Simulation summary

Compound; Space group; Case; experimental value; Method; Remark; Result
triclinic CaGe4MgO10; P1; -; -; DFT-PBEsol; -; m_e* 0.33 m_0
cubic W; Pm-3n; (1 1 1) facet, d_slab = 8.4 Å; bulk W (β, Pm-3n): band gap 0 eV (a metal, no gap); DFT-r2SCAN; -; calculated band gap E_g 0.0 eV
O2PbZn; -; 2D slab; -; HSEsol; -; calculated band gap E_g 2.9 eV
monoclinic ordered Sn0.5SiGe1.5N4; Pm; -; -; DFT-PBEsol; -; "average nearest-neighbor distance around Si (CN = 4) 1.787 Å; average nearest-neighbor distance around Sn (CN = 4) 1.988 Å"
orthorhombic MoSe8TaW2; Pmm2; neutral W vacancy (V_W) (site 2 of 2), calculated in a cell of 24 atoms; -; PBE+D3(BJ); -; electronic DOS in a window of about ±0.4 eV centered on the Fermi energy 0.611 states/eV per atom
Ti; -; (0001) surface slab, approximately 12 Å thick, with Zr on the outermost Ti sites; -; AM05; -; vacuum work function 2.8 eV
tetragonal F3FeK; I4/mcm; neutral F vacancy (V_F) (site 2 of 2), supercell size: 30 atoms, reference: pure elements; -; DFT-PBEsol; -; E_f 5.1 eV
rhombohedral In2NbO6V; R-3; -; -; DFT (LDA); doubtful: it includes the strain energy of another functional's geometry; alloy formation enthalpy from the R3c parent compounds InVO3 and InNbO3 50.79 meV atom⁻¹
monoclinic As2BaNi2; C2/m; (0 0 1) facet, d_slab = 11.9 Å; -; DFT-PBEsol; -; vacuum work function 4.1 eV
rhombohedral BiAlO3; R3c; (11-20) surface, 5.4 Å film; -; DFT-PBEsol; -; electron affinity 2.7 eV
cubic As3Ba4; I-43d; neutral Ba vacancy (V_Ba), 28-atom supercell, As-rich conditions; -; MACE-MPA-0 (machine-learned potential); -; E_f 1.7 eV
tetragonal CoPtSi4; P4/mmm; (1 0 1) facet, d_slab = 6.4 Å; -; DFT (LDA); doubtful: it includes the strain energy of another functional's geometry; γ_surf 1.2 J/m²